Cu4GeHg2S8Sn (Amm2) by HSE06 -> calculated Eg 0.9 eV
GaInSe2 (Pmm2) by HISS -> calculated Eg 1.8 eV
Ag3Al4Ba2Ga (P-4m2), substitutional Cu on the Ag site (Cu_Ag) (5-fold site), 16.7% Cu by r2SCAN -> lattice parameter along the a axis 4.575 angstrom, average bond length at the dopant site (5 nearest neighbors) 2.483 angstrom
GeNb4Se8 (C2/m), nanosheet, 1 layer by GAM -> WF 5.3 eV
CuGe2P3 (Cc), (010)-oriented surface, 11.3 Å film by HSEsol -> calculated Eg (direct) 0.992 eV [observed: bulk CuGe2P3 (E1, F-43m): optical gap = 0.9 eV (powder, 300 K, diffuse reflection)]
Ga2RhSc3 (P4/mmm), (110)-oriented surface, 4.6 Å film by r2SCAN+D3(BJ)-ATM -> mean density of states in a window of roughly ±0.2 eV centred on EF 1.071 states/eV per atom
Al3MgRu2, slab cut parallel to the (110) plane, about 9 Å thick (on the ordered crystal's own axes), with In for the outermost Al by LDA -> WF 4.5 eV
NiTi2 (Fd-3m) by PBEsol -> mean density of states in a window of roughly ±0.4 eV centred on EF 1.494 states/eV per atom
Rb2Se5V (C2), (001)-oriented surface, 14.8 Å film by HISS (remark: not the ground state) -> largest single-site spin moment (m_max) 1.056 Bohr magnetons
TaCu2Al (P4mm) by PBEsol -> mean atomic volume 14 Å3/atom
rhombohedral BiAlO3 (R3c) by MACE-MPA-0 (machine-learned potential) -> heat of formation -2.2 eV/atom
perovskite LaNiO3 (R-3c) by r2SCAN+rVV10 -> mean density of states in a window of roughly ±0.4 eV centred on EF 0.116 states/eV per atom, spin polarization ratio near the Fermi energy 88.98 %, largest single-site spin moment (m_max) 1.002 Bohr magnetons
Ge2Ta (P3212) by r2SCAN -> lattice parameter along the a axis 4.972 angstrom, lattice parameter c 6.742 angstrom
rock-salt NY (Fm-3m), substitutional vanadium on the Y site, 1 in 16 by HSE06 -> calculated widest band gap in the vicinity of the Fermi level 1.333 eV, calculated occupied-unoccupied gap 0.000 eV [observed: undoped NY (Fm-3m): band gap = 1.5 eV]
Mo3Pd13 (Amm2) by OFR2 -> mean density of states in a window of roughly ±0.4 eV centred on EF 0.922 states/eV per atom
MgPb2SSe2 (Imm2), (010)-oriented surface, 8.8 Å film by r2SCAN -> CBM depth below vacuum 3.3 eV
La2Pd2Au3 (C2/m), (001) surface, 13.4 Å film by PBEsol -> mean density of states in a window of roughly ±0.2 eV centred on EF 0.545 states/eV per atom
As4BCs6Ga (C2) by PBEsol -> shear modulus (VRH average) 3.92 GPa, aggregate Young's modulus Y (VRH) 10.72 GPa, maximum zone-centre vibrational frequency of the computational cell 963.8 cm-1, energy of mixing ΔE_mix (reference states: Cs3BAs2 and Cs3GaAs2, both in space group C2/c) 8.314 meV per atom, Poisson's ratio from the Hill-averaged bulk and shear moduli 0.366, longitudinal sound speed in the polycrystalline material 2.150 km/s
AlNi (P3m1) by LDA (remark: doubtful: it includes the strain energy of another functional's geometry) -> heat of formation -0.3 eV/atom [observed: AlNi (β, Pm-3m): formation enthalpy = -118.5 kJ/mol]
NiRu3Y4, slab cut parallel to the (100) plane, about 7 Å thick ({110} on the underlying cubic axes), with Co for the outermost Ni by PBEsol -> net spin moment 0.1 μB/atom
Cd4P7Te (P1), middle pair by rev-vdW-DF2 (remark: doubtful: it includes the strain energy of another functional's geometry) -> pair interaction energy E_int (negative values indicate attraction) -0.703 eV
AsGa4P2Sb (Pm) by r2SCAN+SOC -> calculated widest band gap in the vicinity of the Fermi level 0.227 eV, calculated occupied-unoccupied gap 0.227 eV
CoHf2Ni6 (C2/m), (001)-oriented surface, 17.8 Å film by PBEsol -> mean density of states in a window of roughly ±0.2 eV centred on EF 1.080 states/eV per atom, spin polarization ratio near the Fermi energy -18.01 %, largest single-site spin moment (m_max) 0.694 Bohr magnetons
In2GaP2Sb (Imm2) by r2SCAN+D3(BJ) -> electron effective mass 0.06 m_0